Calculated properties

CuPtAsS₂ in Cmc2₁, No. 36, r2SCAN-optimized geometry with lattice parameters a < c < b
functional: r2SCAN meta-GGA
remark: its Fermi surface is small, so slight doping could change this greatly; it has a gap, or nearly one, in some functional, so may be no metal
ballistic conductance per area (across the (001) plane): 0.0182 ×10¹⁵ S/m²
ballistic conductance per area (across the (100) plane): 0.0212 ×10¹⁵ S/m²
ballistic conductance per area (across the (010) plane): 0.0156 ×10¹⁵ S/m²
ballistic conductance per area (across the (110) plane): 0.0210 ×10¹⁵ S/m²
ballistic conductance per area (across the (101) plane): 0.0205 ×10¹⁵ S/m²
ballistic conductance per area (across the (011) plane): 0.0179 ×10¹⁵ S/m²

fragmentation of adsorbed SiClCH₃ into CH₃ and SiCl adspecies on Si-terminated TaSi₂(101̄2)
functional: harmonic transition-state theory on rev-vdW-DF2
remark: this method missed its lab check on barriers; a lower path, on which other bonds change too, may exist
log10 of the forward rate constant in s⁻¹ (200 °C): -0.6
log10 of the forward rate constant in s⁻¹ (300 °C): 1.8
log10 of the forward rate constant in s⁻¹ (400 °C): 3.4
log10 of the backward rate constant in s⁻¹ (300 °C, per site at unit coverages): -0.9

amorphous InGaZnO4 of low density (5.24 g/cm³), Ga atom (neighbours O at 1.84, 1.84 and 1.84 Å; H at 1.65 Å; nearest metal Zn at 2.87 Å; 1.65 Å from the defect) at an O vacancy holding one H (charge -1; as H on metal; the missing O was bonded to 1 In, 1 Ga and 1 Zn; nearest metals Ga at 1.8 Å, Zn at 2.1 Å, In at 2.3 Å, Zn at 2.9 Å and Zn at 3.2 Å)
functional: r²SCAN ΔSCF
remark: not checked against measurements; a learned potential made the glass; it may ionize in a larger cell; metals trap two of the electrons, and in HSE06 such forms are almost never as stable as charge +1; without the cell's charged background, about 0.2 eV higher per unit of positive charge
core-level Ga 2p binding-energy shift (relative to its element's mean in the defect-free film): 0.14 eV

amorphous-phase Al₂O₃, one Ne atom
functional: PBE0-D3(BJ) on r²SCAN+rVV10 geometries
remark: not checked against measurements; a learned potential made the glass
solution energy at the lowest site (from the free gas, negative if bound, median over 5 cells): 0.31 eV

O at the Σ27 (115)[1-10] symmetric tilt grain boundary in fcc Cu, interstitial occupancy, solute areal density of 3.01×10¹⁴ cm⁻²
functional: r²SCAN + Landauer transport
remark: this method missed its lab check on pure metals' clean boundaries; may depend on the cell's size; may not be converged
specific resistance added to the clean boundary's: 0.239 fΩ m²
specific resistance: 0.360 fΩ m²
mean electron reflection probability: 28.9 %
Landauer conductance per area: 0.8024 ×10¹⁵ S/m²

single Mo dopant replacing a host atom 2.3 Å under the Pd(111) surface
functional: rev-vdW-DF2
height of Mo above the clean surface's top atoms: -2.22 Å
displacement of Mo from the lattice site: 0.04 Å
distance from Mo to the nearest Pd: 2.70 Å
Bader charge of Mo: 1.11 e
largest displacement of a host atom: 0.05 Å

gas-phase dissociative ionization e⁻ + triaz → (CH3)2CHNNN + iPr⁺ + 2 e⁻, parent molecule: the neutral radical of the 1,3-diisopropyltriazenido ligand
functional: ωB97M-V//ωB97X-D3(BJ)
remark: not checked against measurements
thermochemical threshold energy at 0 K: 7.94 eV

Y_Mo–V_S complex in free-standing monolayer 2H-MoS₂
functional: HSE06 hybrid DFT
remark: a charge is only barely stable
highest stable charge: 1 e
lowest stable charge: -2 e

the aqueous cleavage of the Si-Ge bond of SiH3-GeH3 (a cluster model of SiGe) by water, 3 further explicit waters, in pure water, direct path with no adduct
functional: PBE0-D3(BJ)/SMD//B3LYP-D4
remark: this method missed its lab check; ωB97M-V's barriers for Ge and SiGe are far above those from measured etch rates
Gibbs energy barrier at 25 °C (largest rise from the reactants or any minimum reached first): 100.8 kJ/mol
log10 of the Eyring rate per bond in s⁻¹ (25 °C, in pure water): -4.9

zinc-blende GaP in F-43m, Ge on P's site, in its lowest form at each charge
functional: r2SCAN meta-GGA
remark: not checked against measurements
lowest principal value of the elastic dipole (positive if it expands the crystal) (charge 0): -1.0 eV
middle principal value of the elastic dipole (positive if it expands the crystal) (charge 0): 5.3 eV
highest principal value of the elastic dipole (positive if it expands the crystal) (charge 0): 5.3 eV

monoclinic HfO₂, Fᵢ-Hᵢ, total spin moment of 0 μB in the 0 charge state and 1 μB in the -1 charge state
functional: DD-r²SCAN
remark: one charge is never the lowest (negative U); from an extrapolated curve; such barriers missed their lab check, and real ones can be far lower
classical capture barrier from the configuration-coordinate curves (electron capture at charge 0): 0.07 eV
Marcus capture barrier (electron capture at charge 0): 0.07 eV

magnesium-doped InP (F-43m) with a dopant concentration of 7.3×10²⁰ atoms/cm³ (3.7% of the indium replaced), ordered neutral dopants, r2SCAN+rVV10 lattice parameters of the pristine host, spin-orbit coupling neglected
functional: LAK on r²SCAN geometries
remark: not checked against measurements
band velocity relative to the undoped band's (corrected for the array's band folding, at the Fermi surface): 0.96
spectral weight kept by the unfolded band (at the Fermi surface): 98 %
share of the band on Mg (at the Fermi surface): 0.4 %
share of the band on the replaced atom before doping (at the Fermi surface): 1.0 %

Al in Fm3̄m, No. 225, pair of Ru atoms, each substituting for Al,, 4.83 Å pair in a 108-site cell, parent sites 4.88 Å apart, 2 host atoms common to both first shells
functional: r2SCAN meta-GGA
change in the relaxation volume on pairing: 1.5 Å³
largest displacement of a host atom: 0.08 Å
Bader charge of Ru: -3.21 e
shortest Ru-Al distance: 2.74 Å
displacement of Ru off the lattice site: 0.03 Å

a-In–Ga–Zn–O with cation ratio In:Ga:Zn = 5:1:6, In atom (bonded to 6 O; 3.50 Å from the defect) at an O vacancy holding two H (charge 0; as two H on metals; the missing O was bonded to 1 In and 3 Zn; nearest metals Zn at 1.9 Å, Zn at 1.9 Å, In at 2.1 Å, Zn at 2.2 Å and In at 3.6 Å)
functional: LAK on r²SCAN geometries
remark: such values missed their lab check, which had only other elements; a learned potential made the glass
quadrupole coupling C_Q of ¹¹⁵In: -163 MHz

GaAl7N8 in Cm, P on N's site, an ordered alloy, on the 2a site with 3 Al + 1 Ga neighbours at a mean 1.91 Å
functional: r2SCAN meta-GGA
distance from the P atom to its nearest neighbour, N (charge +6): 1.71 Å
displacement of the P atom from the lattice site (charge +6): 1.65 Å
distance from the P atom to its nearest neighbour, Al (charge +1): 2.21 Å
displacement of the P atom from the lattice site (charge +1): 0.03 Å
distance from the P atom to its nearest neighbour, Al (charge 0): 2.17 Å
displacement of the P atom from the lattice site (charge 0): 0.04 Å

gaseous ZrCl3(StBu), name: (tert-butanethiolato)trichlorozirconium
functional: binary-encounter-Bethe (BEB) theory on Hartree-Fock orbitals with an ωB97M-V threshold
remark: not checked against measurements; Hartree-Fock's electronic state may differ from DFT's
electron-impact ionization rate coefficient (Maxwellian electrons, kT = 2 eV): 4.7e-16 m³/s
electron-impact ionization rate coefficient (Maxwellian electrons, kT = 3 eV): 4.3e-15 m³/s
electron-impact ionization rate coefficient (Maxwellian electrons, kT = 5 eV): 3.1e-14 m³/s
electron-impact ionization rate coefficient (Maxwellian electrons, kT = 10 eV): 1.7e-13 m³/s

AlN(10-10), with one NH2 on each top Al and one H on each top N, reaction N-H* + N-AlMe(OiPr)* → (N)2Al(OiPr)* + CH4 (later ligand exchange; following N-H* + AlMe2(OiPr) → N-AlMe(OiPr)* + CH4; the grafted Al is bonded to one N and one NH2 of the surface), 0.93 nm² cell
functional: r²SCAN+rVV10
remark: may be largely strain
zero-point correction to the reaction energy (to the separated products): -0.06 eV

bond cleavage in isolated Mo(CO)₂(NH₃)⁻ giving Mo(CO)₂⁻ + NH₃
functional: ωB97M-V//ωB97X-D3(BJ)
remark: not checked against measurements
dissociation energy at 0 K: 0.68 eV

(0001)-oriented wurtzite Al₀.₆₇Sc₀.₃₃N between shorted (111)-oriented platinum electrodes, 8 cation planes thick, ordered alloy with zigzag chains of the rarer cation, fcc Pt strained to fit the film, abrupt single-domain model, with 1/3 N removed and 1/3 O added for each outermost cation at its top interface, polarized toward the top interface, planes counted from the interface that the polarization points away from
functional: r²SCAN+rVV10
remark: not checked against measurements
mean cation Bader charge in cation plane 7: 2.24 e
mean cation Bader charge in cation plane 8: 2.19 e

Si, As_Si-Se_Si, total spin moment of 0 μB in the +1 charge state and 1 μB in the 0 charge state
functional: DD-r²SCAN
remark: such values missed their lab check
emission width at 0 K (electron capture at charge +1): 0.07 eV
emission width at 0 K (hole capture at charge 0): 0.08 eV

gas-phase dissociation Ti(NCO)(OMe)3 → Ti(OMe)3 + NCO
functional: ωB97M-V//ωB97X-D3(BJ)
remark: not checked against measurements
bond dissociation energy at 0 K: 4.21 eV

reaction 13 Al(CH3CH(CH2)CH3)3(g) + 9/2 [Cu(Me-amd)]2(g) → Cu9Al4(s) + 9 Al(CH3CH(CH2)CH3)2(Me-amd)(g) + 21 CH3C(CH2)CH3(g) + 21/2 H2(g), Me-amd: N,N'-dimethylacetamidinate
functional: ωB97M(2) with measured sublimation enthalpies and rev-vdW-DF2's formation energy of the solid
remark: the same calculation in ωB97M-V missed its lab check
reaction enthalpy at 298 K: -3.72 eV

diffusion of the Ni vacancy along the (011) twin boundary in MnP-type NiSi
functional: RPBE
remark: not checked against measurements
migration barrier (along [100]): 1.78 eV
migration barrier (along [01-1]): 1.73 eV
migration barrier in the easiest direction minus the bulk's: -0.09 eV
migration barrier in the easiest direction minus the bulk's, plus the segregation energy: -0.31 eV

an intermediate of the gas-phase ligand exchange RhCl3 + Al(C2H5)3 → Rh(C2H5)Cl2 + Al(C2H5)2Cl, singlet, with both the old and the new bonds
functional: r²SCAN-D4//ωB97X-D3(BJ)
remark: not checked against measurements; a ground state's spin is unsure
enthalpy at 298 K relative to the separated reactants: -309.8 kJ/mol

V_O near the a-Al₂O₃/a-InGa₃Zn₂O₈ interface, 0.8 Å deep in the a-InGa₃Zn₂O₈ layer measured from interface 2, bonded to 1 Al and 2 Ga
functional: HSE06 hybrid DFT
remark: one site in one model; one charge is only metastable; the glass itself may hold the carrier; a lower structure may be missing; this method missed its lab check; includes rebonding
mass-weighted displacement ΔQ between the charge states (+2/0): 15.3 amu^½ Å

Al₃Lu in Pm3̄m, No. 221, Vac_Al
functional: r2SCAN meta-GGA
remark: this method missed its lab check on diffusion in compounds
migration barrier: 0.92 eV
activation energy of diffusion, formation plus migration (stoichiometric crystal at 300 °C): 2.24 eV

the reaction Ru(C6H6)(chd)* → Ru(chd)* + C6H6* on Ru(0001) precovered with 7.5 H per nm², 1.59 nm² cell, chd: 1,3-cyclohexadiene
functional: RPBE//rev-vdW-DF2
remark: the path may rise further; only an estimate, as no saddle converged; the reactant is unbound in this method, so this means little
activation barrier from the adsorbed reactant: 1.14 eV

bare NiAl (110) substrate, Cl atom (bonded to Ti, and to Al of the surface; one of 4 alike) of intact adsorbed TiCl4, surface coverage 1.08 nm⁻²
functional: r²SCAN+rVV10
bond length Cl-Ti: 2.38 Å
bond length Cl-Al (to the surface): 2.44 Å
height above the adsorbate-free surface's top heavy atom: 2.6 Å

fcc Cu(111) / 7 atomic planes of N-terminated WC-type TaN(0001) / fcc Cu(111) junction, stack listed bottom to top, 4:3:4 surface unit cells, maximum strain 0.4%, twist between close-packed rows of successive crystals 30° then 30°, leads twinned
functional: DFT (PBEsol)
remark: the same calculation in r2SCAN missed its lab check; an idealized interface
work of adhesion (between the TaN and the upper Cu): 2.50 J/m²

cubic diamond (C), Bᵢ, charge +1, Cs but nearly C2v symmetry, local vibrational mode: the highest of 2, mainly a stretch of C-B
functional: PBEsol at r²SCAN's lattice
remark: the structure may be metastable in r2SCAN
harmonic wavenumber: 1787 cm-1

Ir self-diffusion along the Σ5 (001) twist grain boundary in fcc Ir
functional: DFT (PBEsol)
remark: the same calculation in r2SCAN missed its lab check
formation energy of the Ir vacancy: 1.38 eV

a bilayer of α-In2Se3-type In2S3 (fourfold side up) on α-In2Se3-type In2S3 (fourfold side down) in AbBcA CaBbC stacking, sites lettered from the bottom, anions in capitals
functional: optB86b-vdW
remark: not checked against measurements
interlayer shear mode of rigid layers: 14.6 cm-1
interlayer breathing mode of rigid layers: 27.2 cm-1